Computed values

## In$_{2}$GaAlN$_{4}$ (space group Cm), +2.4% (001) biaxial strain, out-of-plane dimension fixed
PET-OMat-S (machine-learned potential) results
energy relative to the unstrained cell: 15.43 meV/atom
mean in-plane stress, positive in tension: 7.267 GPa

## Hg$_{2}$PBr, 2D form
LAK results
remark: doubtful
work function: 4.06 eV

## InGa$_{5}$N$_{6}$ (space group Cm), at the lattice parameters of InAl$_{5}$N$_{6}$
HSE06@PBE results
calculated band gap: 2.98 eV

## Hg4ZnS2Se3 (space group Imm2), on the lattice of Cd4ZnS2Se3
GGA-PBEsol results
calculated band gap: 0.00 eV

## WMoS$_{3}$Se (space group P3m1), -3.6% [0001] uniaxial strain, lateral dimensions fixed
PET-OMat-S+D3(BJ) (machine-learned potential) results
energy relative to the unstrained cell: 5.195 meV/atom
uniaxial stress, positive in tension: -2.804 GPa

## In$_{4}$P$_{3}$As (space group Cm)
GGA-PBEsol results
lattice constant a: 13.91 Å
lattice constant b: 4.196 Å
lattice constant c: 7.261 Å
density: 4.992 g/cm³
mean distance to the nearest neighbour: 2.554 Å
β of the conventional cell: 100.1 °

## TiFeO$_{3}$ (space group Cmcm)
GGA-PBEsol results
net magnetic moment: 0.80 μB per atom

## Ta$_{2}$SbVO$_{10}$ (space group Pm)
LDA results
formation energy: -2.62 eV per atom

## Ta$_{2}$NbPS$_{10}$ (space group Pmm2), at 0.5 GPa
GGA-PBEsol results
remark: doubtful: the cell's symmetry or starting geometry may have kept it from a lower structure
volume: 21.3 Å³ per atom

## cubic perovskite barium titanate, -1.5% (001) biaxial strain
optB88-vdW results
hole mass (harmonic mean over directions): 1.142 m_e
energy relative to the unstrained cell: 6.455 meV/atom
mean in-plane stress, positive in tension: -5.253 GPa

## Ba$_{3}$ZrTi$_{2}$O$_{9}$ (space group P4/mmm)
GGA-PBEsol results
lattice constant a: 4.057 Å
lattice constant c: 12.07 Å
density: 6.207 g/cm³
mean distance to the nearest neighbour: 2.156 Å
shortest distance from Ti to its first shell of neighbours: 1.936 Å
longest distance from Ti to its first shell of neighbours: 2.029 Å

## Ag$_{2}$H$_{2}$PCl (space group Amm2), at 12 GPa
LDA results
density of states within about 0.2 eV of the Fermi level: 0.065 states/eV per atom